DFT results

When a tellurium atom occupying an oxygen lattice site in α-quartz SiO2 (net spin 2 μB at charge +2 and 1 μB at charge +1, in a metastable form at charge +1) is calculated with r²SCAN, the configuration coordinate displacement ΔQ for the +2/+1 transition is 7.53 amu^½ Å and the largest atomic displacement between the +2 and +1 charge states is 1.03 Å. We ran HISS on a tellurium atom occupying an oxygen lattice site in monoclinic ZrO2 (on the O site with 4 Zr neighbours at a mean 2.21 Å, net spin 0 μB at charge +6 and 1 μB at charge +5) (remark: it has rearranged away from the named sites; one charge is never the lowest (negative U); an unsure charge correction) and found that its configuration coordinate displacement ΔQ for the +6/+5 transition is 5.99 amu^½ Å and its largest atomic displacement between the +6 and +5 charge states is 1.09 Å. When a carbon vacancy in 4H-SiC (on the quasi-cubic site of C, net spin 0 μB at charge 0 and 1 μB at charge -1) is calculated with DD-r2SCAN (remark: one charge is never the lowest (negative U)), the configuration coordinate displacement ΔQ for the 0/-1 transition is 2.48 amu^½ Å and the largest atomic displacement between the 0 and -1 charge states is 0.28 Å. When Os on Hf's site in monoclinic HfO2 (space group P21/c) (net spin 0 μB at charge -2 and 1 μB at charge -3) is calculated with r²SCAN (remark: one charge is never the lowest (negative U)), the configuration coordinate displacement ΔQ for the -2/-3 transition is 17.87 amu^½ Å and the largest atomic displacement between the -2 and -3 charge states is 1.23 Å. When a silicon-on-nitrogen antisite defect next to a nitrogen vacancy in β-Si3N4 (on the N site with 3 Si neighbours at a mean 1.73 Å and the N site with 3 Si neighbours at a mean 1.74 Å, net spin 1 μB at charge +3 and 0 μB at charge +2) is calculated with HISS (remark: the pair isn't bound at some charges), the configuration coordinate displacement ΔQ for the +3/+2 transition is 1.36 amu^½ Å and the largest atomic displacement between the +3 and +2 charge states is 0.15 Å. When Cr on Ga's site in beta-Ga2O3 (space group C2/m) (on the Ga site with 6 O neighbours at a mean 2.00 Å, net spin 1 μB at charge +2 and 2 μB at charge +1, in a metastable form at charge +2) is calculated with HISS (remark: may be a broken-symmetry spin state), the configuration coordinate displacement ΔQ for the +2/+1 transition is 3.10 amu^½ Å and the largest atomic displacement between the +2 and +1 charge states is 0.21 Å. When Al on Si's site next to a vacancy of Si in diamond cubic Si (space group Fd-3m) (net spin 2 μB at charge -1 and 1 μB at charge -2) is calculated with HISS (remark: the spin is unsure; it has rearranged away from the named sites), the configuration coordinate displacement ΔQ for the -1/-2 transition is 5.37 amu^½ Å and the largest atomic displacement between the -1 and -2 charge states is 0.93 Å. When the cobalt interstitial in alpha-Al2O3 (space group No. 167) (net spin 2 μB at charge +3 and 3 μB at charge +2, in a metastable form at charge +3) is calculated with HSE (remark: a lower electronic state was found), the configuration coordinate displacement ΔQ for the +3/+2 transition is 1.28 amu^½ Å and the largest atomic displacement between the +3 and +2 charge states is 0.12 Å. When a lithium atom occupying a gallium lattice site in wurtzite GaN (net spin 2 μB at charge 0 and 1 μB at charge -1) is calculated with HSE, the configuration coordinate displacement ΔQ for the 0/-1 transition is 1.74 amu^½ Å and the largest atomic displacement between the 0 and -1 charge states is 0.16 Å. We ran r²SCAN on Hf on In's site next to a vacancy of O in InGaZnO4 (space group P2/m) (with its cations ordered, on the In site with 6 O neighbours at a mean 2.19 Å and the O site with 3 In + 1 Zn neighbours at a mean 2.12 Å, net spin 1 μB at charge +2 and 0 μB at charge +1, in a metastable form at charge +2) (remark: one charge is never the lowest (negative U); the pair isn't bound at some charges) and found that its configuration coordinate displacement ΔQ for the +2/+1 transition is 6.09 amu^½ Å and its largest atomic displacement between the +2 and +1 charge states is 0.64 Å. When an antimony atom occupying a silicon lattice site next to the hydrogen interstitial in zinc-blende Si0.5Ge0.5 (an ordered alloy, net spin 0 μB at charge +2 and 1 μB at charge +1, in a metastable form at charge +1) is calculated with DD-r2SCAN (remark: one charge is never the lowest (negative U); the pair isn't bound at some charges), the configuration coordinate displacement ΔQ for the +2/+1 transition is 1.17 amu^½ Å and the largest atomic displacement between the +2 and +1 charge states is 0.09 Å. We ran HSE on an O vacancy near the interface of Al2O3 on Si(001) (4.3 Å into the amorphous Al2O3 from interface 1, the upper (001) face of Si against Al2O3, at a site bonded to 3 Al) (remark: one site in one model; a metastable level; includes a wider rearrangement of the stack; an unsure charge correction; this method missed its lab check; includes rebonding) and found that its configuration coordinate displacement ΔQ for the +1/0 transition is 15.2 amu^½ Å.